ZnSiN2 in R-3m (at 8 GPa) was studied in PET-OMat-S+D3(BJ) (machine-learned potential), where its κ_l,avg (300 K) equals 16.99 W/m·K, its κ_L (⊥ c, 300 K) equals 20.28 W/m·K, its c-axis lattice thermal conductivity at 300 K equals 10.41 W/m·K and its lattice thermal conductivity (κ_xx + κ_yy + κ_zz)/3 at 300 K with one isotope per element equals 17.63 W/m·K.